Formula & Case & Theory & Remark & Result \\
\hline
amorphous indium zinc oxide with an atomic In:Zn ratio of 2:1 & O atom (neighbours Zn at 2.09 Å (which has 5 O), Zn at 2.14 Å (5 O), In at 2.22 Å (6 O), In at 2.25 Å (5 O); 2.76 Å from the defect) at an O vacancy holding one H (charge 0; as H on metal; the missing O was bonded to 3 In; nearest metals In at 2.0 Å, In at 2.0 Å, In at 2.7 Å, In at 3.4 Å and In at 3.5 Å) & r2SCAN & a learned potential made the glass; it may ionize in a larger cell; this form is never the stable one in HSE06 & s contribution to the local spin moment in the PAW sphere 0.005 electrons; p-orbital spin population in the atom's PAW sphere 0.049 electrons \\
a-InGaZnO4 at a low density of 5.24 g/cm³ & In atom (neighbours O at 2.02, 2.06, 2.15, 2.15 and 2.34 Å; nearest metal Ga at 3.11 Å; 4.47 Å from the defect) at an O vacancy (charge +1; the missing O was bonded to 1 Ga and 3 Zn; nearest metals Ga at 1.8 Å, Zn at 2.5 Å, Zn at 2.5 Å, Zn at 2.7 Å and Zn at 3.7 Å) & r2SCAN & a learned potential made the glass; this form is never the stable one in HSE06 & s contribution to the local spin moment in the PAW sphere 0.002 electrons; p-orbital spin population in the atom's PAW sphere 0.002 electrons; local d spin magnetization in the PAW sphere 0.001 electrons \\
amorphous In-Ga-Zn oxide (In:Ga:Zn = 5:1:6) & Zn atom (neighbours O at 1.87, 1.91, 1.94 and 2.07 Å; H at 1.76 Å; nearest metal Zn at 2.79 Å; 1.76 Å from the defect) at interstitial H (charge 0; as H on metal; nearest metals Zn at 1.6 Å, Zn at 1.8 Å, Zn at 2.4 Å, Zn at 3.2 Å and Zn at 3.3 Å) & LAK on r2SCAN geometries & a learned potential made the glass; the structure isn't a minimum in HSE06; this form is never the stable one in HSE06 & s contribution to the local spin moment in the PAW sphere -0.013 electrons; p-orbital spin population in the atom's PAW sphere -0.016 electrons; local d spin magnetization in the PAW sphere 0.149 electrons \\
amorphous In-Ga-Zn oxide (In:Ga:Zn = 1:1:2) & Ga atom (neighbours O at 1.84, 1.85 and 1.93 Å; nearest metal Ga at 2.99 Å; 1.6 Å from the defect) with the most spin in its sphere at an O vacancy (charge +1; the missing O was bonded to 1 In, 1 Ga and 1 Zn; nearest metals Ga at 1.6 Å, In at 2.0 Å, Zn at 2.4 Å, Zn at 3.2 Å and Zn at 3.3 Å) & LAK on r2SCAN geometries & a learned potential made the glass; this form is never the stable one in HSE06 & s contribution to the local spin moment in the PAW sphere 0.099 electrons; p-orbital spin population in the atom's PAW sphere 0.100 electrons; local d spin magnetization in the PAW sphere 0.003 electrons \\
amorphous gallium zinc oxide with an atomic Ga:Zn ratio of 2:1 & Zn atom (neighbours O at 2.07, 2.07, 2.09, 2.11 and 2.22 Å; nearest metal Zn at 2.95 Å; 4.59 Å from the defect) at an O vacancy (charge +1; the missing O was bonded to 3 Ga; nearest metals Ga at 1.9 Å, Ga at 2.1 Å, Ga at 2.4 Å, Ga at 2.8 Å and Zn at 3.1 Å) & HSE06 on r2SCAN geometries & a learned potential made the glass; this form is never the stable one in HSE06 & s contribution to the local spin moment in the PAW sphere 0.003 electrons; p-orbital spin population in the atom's PAW sphere 0.002 electrons; local d spin magnetization in the PAW sphere 0.001 electrons \\
amorphous In-Ga oxide (In:Ga = 1:2) & O atom (neighbours Ga at 1.84 Å (which has 4 O), Ga at 1.93 Å (4 O), Ga at 1.95 Å (4 O); 2.48 Å from the defect) at an O vacancy (charge +1; the missing O was bonded to 1 In and 2 Ga; nearest metals In at 1.9 Å, Ga at 1.9 Å, Ga at 2.3 Å, Ga at 3.1 Å and Ga at 3.7 Å) & HSE06 on r2SCAN geometries & a learned potential made the glass; this form is never the stable one in HSE06 & s contribution to the local spin moment in the PAW sphere 0.009 electrons; p-orbital spin population in the atom's PAW sphere 0.039 electrons \\
amorphous In-Ga-Zn oxide (In:Ga:Zn = 2:3:1) & O atom (neighbours Ga at 1.87 Å (which has 4 O), Zn at 1.93 Å (4 O), Zn at 1.95 Å (4 O), In at 2.41 Å (5 O); 2.82 Å from the defect) at an O vacancy (charge +1; the missing O was bonded to 2 In, 1 Ga and 1 Zn; nearest metals In at 1.9 Å, Zn at 2.2 Å, In at 2.4 Å, Ga at 2.6 Å and Ga at 3.7 Å) & HSE06 on r2SCAN geometries & a learned potential made the glass; it may ionize in a larger cell; this form is never the stable one in HSE06 & s contribution to the local spin moment in the PAW sphere 0.013 electrons; p-orbital spin population in the atom's PAW sphere 0.052 electrons \\
amorphous gallium zinc oxide with an atomic Ga:Zn ratio of 1:1 & Ga atom (neighbours O at 1.83, 1.85 and 1.92 Å; nearest metal Zn at 2.64 Å; 2.44 Å from the defect) with the most spin in its sphere at an O vacancy holding one H (charge 0; as H on metal; the missing O was bonded to 2 Ga and 2 Zn; nearest metals Zn at 1.9 Å, Zn at 2.0 Å, Ga at 2.4 Å, Ga at 2.4 Å and Zn at 3.1 Å) & LAK on r2SCAN geometries & a learned potential made the glass; this form is never the stable one in HSE06 & s contribution to the local spin moment in the PAW sphere 0.101 electrons; p-orbital spin population in the atom's PAW sphere 0.098 electrons; local d spin magnetization in the PAW sphere 0.009 electrons \\